Calculated properties

Formula, Case, Method, Remark, Log10 of the rate constant of molecular desorption in s⁻¹ (150 °C), Log10 of the rate constant of molecular desorption in s⁻¹ (250 °C), Log10 of the rate constant of molecular desorption in s⁻¹ (350 °C)
amorphous SiO2 with 4.1×10¹⁴ OH/cm², "tetrakis(dimethylamido)hafnium adsorbed on a full inhibitor layer of butylphosphonic acid (bound by BuPO3H2 + OH* → PC4H10O3* + H2O; 3.4 per nm²), 1.45 nm² of surface per supercell", transition-state theory on optB88-vdW//r²SCAN+rVV10, not checked against measurements; one patch of a glass that a learned potential made; the slab has a lower form; with estimated vibrations, 8.5, 10.6, 11.9